Calculated properties

Calculations on the gas-phase reaction Si(SiH3)(NMe2)3 → Si(NMe2)3 + SiH3 with PBE0-D3(BJ) yield a DH_298 (bond dissociation enthalpy) of 313.5 kJ mol⁻¹ and a reaction entropy at 298 K and 1 bar of 170 J/(mol K).

Calculations on the gas-phase reaction BH2Et → BHEt + H with CCSD(T)//PBE0-D3(BJ) (remark: not checked against measurements) yield a DH_298 (bond dissociation enthalpy) of 434.2 kJ mol⁻¹.

Calculations on the gas-phase reaction TiF4(PMe3) → TiF4 + PMe3 with PBE0-D3(BJ) (remark: not checked against measurements) yield a DH_298 (bond dissociation enthalpy) of 67.2 kJ mol⁻¹ and a reaction entropy at 298 K and 1 bar of 143 J/(mol K).

With PBE0-D3(BJ), we obtain for the gas-phase reaction SiMe3(vinyl) → SiMe3 + vinyl (remark: not checked against measurements) a DH_298 (bond dissociation enthalpy) of 402.3 kJ mol⁻¹ and a reaction entropy at 298 K and 1 bar of 176 J/(mol K).

Calculations on the gas-phase reaction Si(OtBu)4 → Si(OtBu)3 + OtBu with r²SCAN-D4//PBE0-D3(BJ) (remark: not checked against measurements) yield a DH_298 (bond dissociation enthalpy) of 495.6 kJ mol⁻¹.

Calculations on the gas-phase reaction BCl2 → BCl + Cl with PBE0-D3(BJ) (remark: not checked against measurements) yield a DH_298 (bond dissociation enthalpy) of 368.8 kJ mol⁻¹ and a reaction entropy at 298 K and 1 bar of 108 J/(mol K).

Calculations on the gas-phase reaction TeH(OSiMe3) → TeH + OSiMe3 with ωB97M(2)//PBE0-D3(BJ) (remark: not checked against measurements; spin-orbit coupling is treated only roughly) yield a DH_298 (bond dissociation enthalpy) of 265.9 kJ mol⁻¹.

With ωB97M-V//PBE0-D3(BJ), we obtain for the gas-phase reaction Hf(CH2Ph)(NMe2)3 → Hf(NMe2)3 + CH2Ph (remark: not checked against measurements) a DH_298 (bond dissociation enthalpy) of 307.9 kJ mol⁻¹, a Gibbs free energy of reaction at 298 K and 1 bar of 250 kJ mol⁻¹, a Gibbs free energy of reaction at 500 K and 1 bar of 209 kJ mol⁻¹ and a Gibbs free energy of reaction at 700 K and 1 bar of 167 kJ mol⁻¹.